First-principles data

compound	system	functional	remark	result
silicon (100) surface in the 2×1 reconstruction with one fluorine atom at each end of every dimer	etch step (*Si)CF3 → *SiF + CF2(g) (CF2 leaving; once the site has reacted with 2 F2; C in place of the reacting Si atom), computational cell spanning 1.18 nm² in the surface plane	HSE06-D3(BJ)//r²SCAN+rVV10	r2SCAN+rVV10 missed its lab check on barriers; a lower path may exist; other bonds change too; the saddle covers only part of the step	activation energy 1.50 eV; max(E_later − E_earlier) over all pairs of states on the reaction pathway, desorption included 1.50 eV
methylated amorphous SiO₂ with 2.8 × 10¹⁴ Si-CH₃/cm² and 1.4 × 10¹⁴ OH/cm² (SiOCH model)	reaction O-H* + B2H6 → O-BH2* + BH3* + H2 (with further changes of bonds), cell footprint 1.45 nm²	optB88-vdW//r²SCAN+rVV10	r2SCAN+rVV10 missed its lab check on barriers; one patch of a glass that a learned potential made; other bonds change too; the slab may have a lower form	activation barrier relative to the adsorbed state 1.18 eV; ETS relative to the separated reactants 0.62 eV